First-principles data

Sr3Zr2O7 [I4/mmm], on the lattice of Sr3Ti2O7
functional: DFT-PBEsol
remark: doubtful
directionally averaged hole effective mass (harmonic mean): 0.750 m₀

HfOS (hafnium oxysulfide) [P2_13, #198], biaxially strained by -0.75% in the (001) plane
functional: DFT-PBEsol
directionally averaged hole effective mass (harmonic mean): 0.584 m₀
total energy per atom referenced to zero strain: 1.296 meV/atom
average of the two in-plane principal stresses (tension taken as positive): -1.754 GPa

AlBiSc2O6 [R32, #155]
functional: AM05
directionally averaged hole effective mass (harmonic mean): 3.679 m₀

Li12Sc4SO11 [Amm2, #38]
functional: r2SCAN+rVV10
remark: doubtful
directionally averaged hole effective mass (harmonic mean): 0.825 m₀

Hf3GeO8 [P-43m, #215], biaxially strained by +2% in the (111) plane, cell otherwise fixed
functional: DFT-PBE
remark: doubtful
directionally averaged hole effective mass (harmonic mean): 1.880 m₀

YSi2TaO8 [I-4m2, #119]
functional: mBJ
directionally averaged hole effective mass (harmonic mean): 3.193 m₀

ZrGeSi2O8 [C2]
functional: DFT-r2SCAN
remark: doubtful
directionally averaged hole effective mass (harmonic mean): 3.271 m₀

InBN2 [R3m, #160]
functional: DFT-PBEsol
directionally averaged hole effective mass (harmonic mean): 0.333 m₀

AgZn3SbO6 [R-3c]
functional: DFT-PBE
directionally averaged hole effective mass (harmonic mean): 2.067 m₀

CdVBiO6 [P-1, #2]
functional: DFT-r2SCAN
directionally averaged hole effective mass (harmonic mean): 1.548 m₀

SiGe [R-3m, #166]
functional: DFT-r2SCAN
directionally averaged hole effective mass (harmonic mean): 0.174 m₀

ZrTiO4 (zirconium titanate) [P-4m2, #115], pressurized to 20 GPa
functional: TPSS
directionally averaged hole effective mass (harmonic mean): 1.125 m₀

PtZrS4, 2D sheet, in the unit cell of HfZrS4
functional: DFT-PBEsol
remark: doubtful
directionally averaged hole effective mass (harmonic mean): 0.666 m₀

CdTiO2Cl2 [Pmm2, #25]
functional: DFT (LDA)
remark: doubtful
directionally averaged hole effective mass (harmonic mean): 1.258 m₀

IF3 (iodine trifluoride) [Cmc2_1, #36]
functional: rev-vdW-DF2
directionally averaged hole effective mass (harmonic mean): 1.441 m₀

InGa7P5As3 [Cm, #8]
functional: vdW-DF-C09
directionally averaged hole effective mass (harmonic mean): 0.140 m₀